Calculated properties

r²SCAN gives CoPt2 (Cm) a Bader partial charge averaged over Co sites of 0.59 e and a Bader partial charge averaged over Pt sites of -0.30 e. r2SCAN+rVV10 gives Br6In2Pa (P2_1/c) a Bader partial charge averaged over In sites of 0.76 e, a Bader partial charge averaged over Pa sites of 2.30 e and a Bader partial charge averaged over Br sites of -0.64 e. r2SCAN+rVV10 predicts that Ir2NiSe5 (Cmcm) has a Bader partial charge averaged over Ni sites of 0.46 e, a Bader partial charge averaged over Ir sites of 0.22 e and a Bader partial charge averaged over Se sites of -0.18 e. r²SCAN predicts that O13Pb4Sb2Zr2 (Imm2) has a Bader partial charge averaged over Pb sites of 1.39 e, a Bader partial charge averaged over Zr sites of 2.70 e, a Bader partial charge averaged over Sb sites of 3.11 e and a Bader partial charge averaged over O sites of -1.32 e. r²SCAN gives Ga2La5Zn5 (C2/m) a Bader partial charge averaged over La sites of 1.24 e, a Bader partial charge averaged over Zn sites of -0.84 e and a Bader partial charge averaged over Ga sites of -0.99 e. r²SCAN gives Au2Ga9Y3 (Immm) a Bader partial charge averaged over Y sites of 1.62 e, a Bader partial charge averaged over Au sites of -1.20 e and a Bader partial charge averaged over Ga sites of -0.27 e. r²SCAN predicts that BiGa3In3 (R-3) has a Bader partial charge averaged over In sites of 0.20 e, a Bader partial charge averaged over Ga sites of -0.13 e and a Bader partial charge averaged over Bi sites of -0.20 e. r²SCAN predicts that CaOsSi (P4/nmm) has a Bader partial charge averaged over Ca sites of 1.35 e, a Bader partial charge averaged over Os sites of -1.49 e and a Bader partial charge averaged over Si sites of 0.14 e. r²SCAN predicts that B4Ir2Rh3Sr2 (Fmmm) has a Bader partial charge averaged over Sr sites of 1.38 e, a Bader partial charge averaged over Rh sites of -0.37 e, a Bader partial charge averaged over Ir sites of -0.75 e and a Bader partial charge averaged over B sites of -0.04 e. r²SCAN gives Mg2AgAu9 (P4/mmm) a Bader partial charge averaged over Mg sites of 1.65 e, a Bader partial charge averaged over Ag sites of 0.27 e and a Bader partial charge averaged over Au sites of -0.40 e. r²SCAN predicts that K2PrZr(PO4)3 (P213) has a Bader partial charge averaged over K sites of 0.90 e, a Bader partial charge averaged over Pr sites of 2.38 e, a Bader partial charge averaged over Zr sites of 2.80 e, a Bader partial charge averaged over P sites of 3.89 e and a Bader partial charge averaged over O sites of -1.55 e. r²SCAN predicts that Sn5Sr5Zn2 (C2/m) has a Bader partial charge averaged over Sr sites of 1.37 e, a Bader partial charge averaged over Zn sites of -0.34 e and a Bader partial charge averaged over Sn sites of -1.23 e.